DFT results

We ran PBE on CsYMoWO8 (P3m1, No. 156) (remark: doubtful) and found that its hole conductivity effective mass (directional harmonic mean) is 3.762 m_0.
We ran PBEsol on Na2Zn2O3 (P21/c) (-2.4% biaxial strain in the (100) plane) and found that its hole conductivity effective mass (directional harmonic mean) is 0.667 m_0, its strain energy is 6.384 meV/atom and its mean in-plane stress (negative in compression) is -2.839 GPa.
When alpha-Si3N4 (+1% biaxial strain parallel to (0001)) is calculated with GFN1-xTB (tight binding) (remark: doubtful), the hole conductivity effective mass (directional harmonic mean) is 2.515 m_0.
When a two-dimensional structure of WMoS4 (uniaxial strain of +2% in the sheet plane, transverse to the shortest primitive vector) is calculated with PBEsol (remark: doubtful), the hole conductivity effective mass (directional harmonic mean) is 0.473 m_0.
When MgZn3Se4 (R3m) is calculated with LDA, the hole conductivity effective mass (directional harmonic mean) is 0.253 m_0.
When PbAl2TiO6 (I-42m) (at 5 GPa) is calculated with PBE (remark: doubtful), the hole conductivity effective mass (directional harmonic mean) is 0.814 m_0.
We ran r2SCAN on SnSi6C7 (R3m) (+3% biaxial strain in the (0001) plane) and found that its hole conductivity effective mass (directional harmonic mean) is 0.631 m_0, its strain energy is 31.68 meV/atom and its mean in-plane stress (negative in compression) is 14.45 GPa.
When a two-dimensional structure of WMoTe4 (both in-plane lattice constants changed by -1.2%) is calculated with revTPSS, the hole conductivity effective mass (directional harmonic mean) is 0.575 m_0.
We ran PBEsol on β-Ge3N4 (P63/m, No. 176) ([0001] axis strained uniaxially by +3%) and found that its hole conductivity effective mass (directional harmonic mean) is 1.341 m_0, its strain energy is 11.71 meV/atom and its axial stress under uniaxial loading (tensile positive) is 10.09 GPa.
We ran PBEsol on KBaI2Br (P4/mmm, No. 123) (remark: doubtful) and found that its hole conductivity effective mass (directional harmonic mean) is 1.521 m_0.
When LiAg3I4 (C2/m, No. 12) is calculated with GFN1-xTB (tight binding) (remark: doubtful), the hole conductivity effective mass (directional harmonic mean) is 0.475 m_0.
We ran r2SCAN on InGa3O6 (Cm, No. 8) (remark: doubtful) and found that its hole conductivity effective mass (directional harmonic mean) is 3.721 m_0.
We ran r2SCAN+rVV10 on InGa3AlN5 (R3m, No. 160) and found that its hole conductivity effective mass (directional harmonic mean) is 0.578 m_0.
We ran GLLB-SC on ScGaO3 (R3c, No. 161) ([0001] axis strained uniaxially by -3%) and found that its hole conductivity effective mass (directional harmonic mean) is 1.084 m_0.
We ran WC on cubic ZrO2 (Fm-3m) (at 5 GPa) and found that its hole conductivity effective mass (directional harmonic mean) is 0.705 m_0.
When CaCO3 (Ama2, No. 40) (+2% biaxial strain parallel to (001)) is calculated with SCAN (remark: doubtful), the hole conductivity effective mass (directional harmonic mean) is 2.991 m_0.
When NaFeSn2O6 (C2/c, No. 15) (-1.6% biaxial strain parallel to (001)) is calculated with PBEsol (remark: not the ground state), the hole conductivity effective mass (directional harmonic mean) is 1.867 m_0, the largest on-site spin moment is 3.976 Bohr magnetons, the strain energy is 2.273 meV/atom and the mean in-plane stress (negative in compression) is -1.456 GPa.
When BaSrOS (P4/mmm, No. 123) is calculated with LDA, the hole conductivity effective mass (directional harmonic mean) is 1.020 m_0.
We ran PBE on PbCdS2 (P3m1, No. 156) (at p = 4 GPa) (remark: doubtful) and found that its hole conductivity effective mass (directional harmonic mean) is 0.725 m_0.
When VTaO4 (Cmc21) is calculated with PBEsol (remark: doubtful: the gap is so narrow that the bands may be inverted), the hole conductivity effective mass (directional harmonic mean) is 2.397 m_0.
We ran PBEsol on GaAl3P3As (Cm, No. 8) (+2% biaxial strain parallel to (001)) and found that its hole conductivity effective mass (directional harmonic mean) is 0.258 m_0, its strain energy is 7.315 meV/atom and its mean in-plane stress (negative in compression) is 2.784 GPa.
We ran PBE on KScTi2O6 (P4/mmm) and found that its hole conductivity effective mass (directional harmonic mean) is 1.455 m_0.
We ran vdW-DF-cx on cubic CsPbF3 and found that its hole conductivity effective mass (directional harmonic mean) is 0.350 m_0.
We ran revPBE on Sr2OCl2 (Cmmm, No. 65) (at p = 1.5 GPa) (remark: doubtful) and found that its hole conductivity effective mass (directional harmonic mean) is 2.148 m_0.